First-principles data

With HSE06 on r²SCAN geometries, we obtain for an O atom (bonded to 3 In and 1 Zn; 2.99 Å from the defect) at an O vacancy holding one H (charge -1; as H on metal; the missing O was bonded to 3 In; nearest metals In at 1.9 Å, In at 2.2 Å, In at 2.2 Å, Zn at 3.5 Å and Zn at 3.5 Å) in amorphous In-Ga-Zn oxide (In:Ga:Zn = 3:1:2) (remark: such values missed their lab check; a learned potential made the glass; it may ionize in a larger cell; metals trap two of the electrons, and in HSE06 such forms are almost never as stable as charge +1; includes a lasting rearrangement of the glass) a quadrupole coupling C_Q of ¹⁷O of -3.47 MHz. With r²SCAN+rVV10, we obtain for a gain peak (mostly the bend of CH bonded to two C and Hf) in the infrared difference spectrum (after less before, reacting groups only, field normal to the surface, 20 cm-1 line width) of the step O-H* + HfCp2Cl2 → O-Hf(C5H5)2Cl* + HCl on α-cristobalite SiO2(101) surface with 4.9 single silanol groups per nm² (in-plane cell area of 1.6 nm²) (remark: such values missed their lab check in r2SCAN+rVV10; the product may have lower forms) a harmonic wavenumber of 1473 cm-1. With r²SCAN on r²SCAN+rVV10 geometries, we obtain for an N atom (in Cl3H5HfN3Ti; bonded to 2 H and Hf; donating an H bond to N) of the adsorbed product of the step Hf-N-H* + TiCl4 → Hf-N-TiCl3* + HCl (earlier: HfCl4 binds at N-H and loses Cl as HCl, then NH3 replaces the grafted group's Cl with NH2, releasing HCl (three times)) on β-Si3N4(0001) with 6.0 NH2 and 6.0 NH per nm² (coverage 0.67 per nm²) (remark: the product may have lower forms) a Bader charge of N (ground state) of -1.44 e, a Bader charge of N (with the core hole, counting its charge) of -1.29 e and an adsorbate's gain of Bader electrons with the core hole (which overstates the charge transfer) of 0.20. With ωB97X-D3(BJ), we obtain for the reactant complex of the gas-phase protolysis Sc(Me-amd)3 + H2O2 → Sc(Me-amd)2(OOH) + HMe-amd (singlet; HMe-amd: N,N'-dimethylacetamidine, Me-amd: N,N'-dimethylacetamidinate) a H-N distance (bond that the reaction forms) of 1.68 Å and a H-N Mayer bond order (bond that the reaction forms) of 0.07. With HSE06-D3//r²SCAN+rVV10, we obtain for AsH3 on a chlorinated rutile TiO2(110) slab with 2.6 terminal and 2.6 bridging Cl per square nanometre (non-dissociative adsorption, θ = 0.87 nm⁻²) (remark: not checked against measurements; depends on the slab's thickness) an adsorption energy (negative if bound) of -1.02 eV. With HSE06 ΔSCF on r²SCAN+rVV10 geometries, we obtain for a C atom (in CH3AlCl; bonded to 3 H and Al) of reacted AlMe2Cl (split into CH3AlCl (on Si) and CH3 (on Si)) on adsorbate-free Si(111) (2×2) surface with adatoms and rest atoms (adsorbed at an areal density of 0.65/nm²) (remark: not checked against measurements; the real surface's full reconstruction is left out; other products may be lower) a core-level C 1s binding-energy shift (relative to C bonded to 3 H and Al in gaseous AlMe2Cl) of -1.45 eV. Calculations on the reaction O-H* + Mn(EtCp)2 → O-Mn(EtCp)* + EtCpH (first ligand exchange) on hydroxylated alpha-Al2O3 (0001) surface with 15.3 bridging OH groups per square nanometre (A = 1.37 nm² per surface cell) with transition-state theory on r²SCAN+rVV10 (remark: this method missed its lab check on barriers; crowded by its periodic images) yield a log10 of the rate constant of crossing the barrier in s⁻¹ (from the adsorbed state, 100 °C) of 1.5, a log10 of the rate constant of crossing the barrier in s⁻¹ (from the adsorbed state, 200 °C) of 4.0, a log10 of the rate constant of crossing the barrier in s⁻¹ (from the adsorbed state, 300 °C) of 5.6 and a log10 of the rate constant of crossing the barrier in s⁻¹ (from the adsorbed state, 400 °C) of 6.7. Calculations on Hf-doped Σ3 (112)[1-10] symmetric tilt grain boundary of fcc Cu (segregation site: most compressed Cu, boundary area per solute atom = 0.63 nm²) with DFT (r2SCAN) (remark: this method missed its lab check) yield a segregation energy from a substitutional site in bulk Cu (negative if bound) of 0.45 eV. With LAK on r²SCAN geometries, we obtain for an O atom (bonded to 2 In and 2 Zn; 3.08 Å from the defect) at an O vacancy with one H 3.4 Å away (charge -1; as H on metal; the missing O was bonded to 2 Ga and 2 Zn; the metals nearest to the vacant site are Zn at 1.3 Å, Zn at 1.6 Å, Ga at 2.3 Å, In at 2.8 Å and Ga at 3.2 Å) in a-InGaZnO4 model prepared by cooling at 3 K/ps (remark: such values missed their lab check; a learned potential made the glass; it may ionize in a larger cell; metals trap two of the electrons, and in HSE06 such forms are almost never as stable as charge +1; the sign means little, as η is near 1) a quadrupole coupling C_Q of ¹⁷O of -2.47 MHz. Calculations on an As dangling bond (backed by two Ga and one As) near the interface of Al2O3 on As-terminated GaAs(001) (1.6 Å into the GaAs from interface 2, the lower As-terminated (001) face of GaAs against Al2O3, total charge 0, reaction: As• + NH3 → As-NH2 + H) with r²SCAN+rVV10 (remark: one path at one site in one model; the released atom ends up bonded, not free; an end point may not be fully relaxed; the bonds that change differ from those named; more than one step, with one saddle converged; not checked against measurements) yield a reverse barrier of 0.98 eV. Calculations on H at an interstitial site adjacent to a Zr-for-Hf substitution in o-HfO2 in Pca21 (q = +1, point group C1) with HSE06 at r²SCAN's lattice yield a bond length H-O (at the defect) of 0.970 Å and a distance H···O (to the nearest acceptor that the defect's H faces) of 1.977 Å. Calculations on the reaction Ga-O + HCl → Ga-Cl + H-O of one molecule with one Ga-O bond in amorphous phase of Ga2O3 (before the molecule arrives at one representative 2.01 Å Ga–O bond, attacked Ga coordinated by 6 O, leaving O by 3 Ga at 107° and 131° to that bond) with r²SCAN+rVV10 (remark: a learned potential made the glass) yield a Bader charge of the attacked Ga of 2.02 e and a Bader charge of the leaving O of -1.30 e. Calculations on the O vacancy adjacent to an Al-for-Ti substitution in antiferrodistortive SrTiO3 (charge +2, spin 1/2, on the O site with 4 Sr and 2 Ti at a mean 2.49 Å, about C1 symmetry, nucleus: O with 1 Al at 1.85 Å, 1 Ti at 1.93 Å and 3 Sr at 2.74 to 2.85 Å, 2.64 Å from the atom with the most spin, mean of 2 alike) with PBEsol on HSE06 geometries (remark: some of the distortion may be the host's own) yield an isotropic ¹⁷O hyperfine coupling a of -0.91 MHz, an axial ¹⁷O hyperfine coupling b (A∥ = a + 2b) of -5.08 MHz, a quadrupole coupling eQVzz/h of ¹⁷O of -1.06 MHz and a net spin on the atom (in its Voronoi cell) of 0.030 electrons. With DFT (r2SCAN), we obtain for a Ga atom (bonded to 4 O; 2.86 Å from the defect) at interstitial H (charge -1; as H on metal; nearest metals Zn at 1.7 Å, Zn at 1.7 Å, Ga at 2.9 Å, Zn at 3.1 Å and Ga at 3.4 Å) in amorphous InGaZnO_x (In/Ga/Zn molar ratio 1/3/6) (remark: not checked against measurements; a learned potential made the glass; usually not the lowest form at this charge; without the cell's charged background, about 0.2 eV higher per unit of positive charge; with the core hole its sign may differ) an initial-state Ga 1s binding-energy shift (relative to its element's mean in the defect-free film) of 0.00 eV and an initial-state Ga 1s binding-energy shift (relative to the same atom without the defect) of -0.02 eV. Calculations on orthorhombic Ta3B4 in Immm with DFT (r2SCAN) (remark: not checked against measurements) yield a ballistic conductance per area (across the (111) plane) of 0.722 ×10¹⁵ S/m² and a ballistic conductance per area (mean over all planes) of 0.706 ×10¹⁵ S/m². Calculations on vacancy-compensated Lu-doped Pca2₁ Hf0.5Zr0.5O2, Lu on 6.25% of cation sites and vacancies on 1.56% of O sites (Hf15Zr15Lu2O63 SQS (one configuration), (111) film strained biaxially by 0%, collective polarization reversal, anions crossing the cation planes, Pbcm-mediated) with DFT (PBEsol) (remark: the same calculation in r2SCAN+rVV10 missed its lab check; real films switch at far lower fields) yield an intrinsic coercive field from the path's steepest slope (forward) of 18.3 MV/cm and an intrinsic coercive field from the path's steepest slope (backward) of 17.1 MV/cm. With rev-vdW-DF2, we obtain for the reaction CHCHCCCHCHCC* → CCHCCCHCHCC* + H* on Rh(100) a C-H distance in the transition state (breaking bond) of 1.59 Å, a magnitude of the transition state's imaginary frequency (rigid slab) of 762 cm-1, a net Bader charge on the adsorbate in the transition state of -1.03 e and a zero-point correction to the forward barrier of -0.13 eV. With transition-state theory with Eckart tunneling on r²SCAN-D4//ωB97X-D3(BJ), we obtain for the gas-phase ligand exchange NbF5 + GeH4 → NbHF4 + GeH3F (remark: not checked against measurements) a log10 of the rate constant in cm³ molecule⁻¹ s⁻¹ (100 °C, high-pressure limit) of -27.5, a log10 of the rate constant in cm³ molecule⁻¹ s⁻¹ (200 °C, high-pressure limit) of -24.3, a log10 of the rate constant in cm³ molecule⁻¹ s⁻¹ (300 °C, high-pressure limit) of -22.3 and a log10 of the rate constant in cm³ molecule⁻¹ s⁻¹ (400 °C, high-pressure limit) of -20.8. With PBE0-D3(BJ)//ωB97X-D3(BJ), we obtain for the gas-phase silylation Hf(N(CH3)2)3Cp + SiH4 → Hf(N(CH3)2)3(SiH3) + CpH (remark: not checked against measurements) a reaction enthalpy at 298 K of 150.4 kJ/mol. With DD-r²SCAN, we obtain for the C vacancy adjacent to a S-for-C substitution in 4H-SiC in P63mc (hexagonal–hexagonal C site pair, spin magnetic moment per defect of 1 μB at charge +1 and 0 μB at charge 0) a mass-weighted displacement ΔQ between the charge states (+1/0) of 1.66 amu^½ Å and a largest displacement of an atom between the charge states (+1/0) of 0.27 Å. Calculations on cyclo[C(CO)CHCHCHCH]* + * → cyclo[C(CO)CCHCHCH]* + H* over Pt(111) with harmonic transition-state theory on r²SCAN+rVV10//rev-vdW-DF2 (remark: the same calculation in rev-vdW-DF2 missed its lab check on barriers) yield a log10 of the forward rate constant in s⁻¹ (200 °C) of 0.8, a log10 of the forward rate constant in s⁻¹ (300 °C) of 3.1, a log10 of the forward rate constant in s⁻¹ (400 °C) of 4.8, a log10 of the backward rate constant in s⁻¹ (300 °C, per site at unit coverages) of 6.2 and a log10 of the reaction probability per collision from the gas (300 °C) of 0.0. With LAK on r²SCAN+rVV10 geometries, we obtain for substitutionally doped 2H-MoS2 (P63/mmc, Zr on Mo, site fraction 12.5%, N_Zr = 2.3×10²¹ cm⁻³) (bulk layered material, ordered neutral dopants, lattice constants fixed at pristine r2SCAN+rVV10 values, SOC neglected) (remark: not checked against measurements) a shift of the valence band edge on doping (aligned at the host's cores) of 0.337 eV, a spectral weight kept by the valence band edge of 81 %, a share of the valence band edge on Zr of 7.1 %, a shift of the conduction band edge on doping (aligned at the host's cores) of 0.117 eV, a spectral weight kept by the conduction band edge of 86 % and a share of the conduction band edge on Zr of 0.9 %. Calculations on the product complex of the gas-phase protolysis Ni(CH2CHCH2)Cp + H2O2 → Ni(OOH)Cp + CH3CHCH2 (singlet spin state) with r²SCAN-D4//ωB97X-D3(BJ) (remark: not checked against measurements) yield an enthalpy at 298 K relative to the separated reactants of -46.7 kJ/mol. Calculations on the F-43m BAs host with tellurium incorporated at 1.56% of the arsenic lattice positions (5.7×10²⁰ cm⁻³) (without spin-orbit coupling, periodic arrangement of neutral dopant atoms, undoped bulk r2SCAN cell dimensions) with TASK on r²SCAN geometries (remark: not checked against measurements) yield a shift of the valence band edge on doping (aligned at the host's cores) of -0.028 eV, a spectral weight kept by the valence band edge of 100 %, a share of the valence band edge on Te of 0.9 %, a shift of the conduction band edge on doping (aligned at the host's cores) of -0.064 eV, a spectral weight kept by the conduction band edge of 99 % and a share of the conduction band edge on Te of 4.4 %.